Computed values

With PBEsol, we obtain for Pt4RhFe [Amm2, #38] a lowest ω_opt(Γ) (< 0 if imaginary) of 82.54 1/cm.
With PBEsol, we obtain for SnPtLi2 [F-43m, #216] a lowest ω_opt(Γ) (< 0 if imaginary) of 137.0 1/cm, a total EPC strength λ of 0.416 and a mean free path of electrons at 300 K of 10.74 nm.
With HSE06, we obtain for ScAsSe [I4/mmm, #139] a lowest ω_opt(Γ) (< 0 if imaginary) of -306.4 1/cm.
With PBEsol, we obtain for Al3GaP3Sb [Cm, #8] (P = 1 GPa) a lowest ω_opt(Γ) (< 0 if imaginary) of 52.45 1/cm.
Calculations on CoSi [Immm, #71] (shear strain of +3.38% between the [010] and [001] directions) with MACE-MPA-0 (machine-learned potential) yield a lowest ω_opt(Γ) (< 0 if imaginary) of 111.6 1/cm.
With r2SCAN+D3(BJ), we obtain for Al2IBr [C2/m] (on the lattice of Ga2IBr) a lowest ω_opt(Γ) (< 0 if imaginary) of -34.62 1/cm.
With HSE06, we obtain for GePb5C2 [Pmm2, #25] a lowest ω_opt(Γ) (< 0 if imaginary) of 12.74 1/cm.
With HSE06, we obtain for Ti2AgPdGa2 [P-6m2] (at 12 GPa) a lowest ω_opt(Γ) (< 0 if imaginary) of 82.61 1/cm.
Calculations on Zn5STe4 [R3m, #160] (shear strain of +2.25% between the [11-20] and [0001] directions) with Stillinger-Weber (force field) yield a lowest ω_opt(Γ) (< 0 if imaginary) of 36.60 1/cm.
With MACE-MPA-0+D3(BJ) (machine-learned potential), we obtain for MgCd2Zn2O5 [Imm2] a lowest ω_opt(Γ) (< 0 if imaginary) of 47.27 1/cm.
Calculations on As4SiS8 [F-43m, #216] (P = 2 GPa) with PBEsol yield a lowest ω_opt(Γ) (< 0 if imaginary) of 65.02 1/cm, a one-third of the trace of the high-frequency dielectric tensor of 11.76, a long-wavelength refractive index n_∞ averaged over polarisation directions of 3.429 and a birefringence (n_e − n_o) of 0.000.
Calculations on Zn4MgSSe4 [I-4m2, #119] (uniaxial strain ε = -1% along [001]) with r2SCAN yield a lowest ω_opt(Γ) (< 0 if imaginary) of 50.37 1/cm.